Cu in Fm-3m, No. 225, Rh_Cu-C_i pair, cell with 108 lattice sites, defect–defect distance 3.09 Å, 3 bridging host atoms, C 6-fold coordinated to Cu / r2SCAN meta-GGA / shortest C-Cu distance 1.90 Å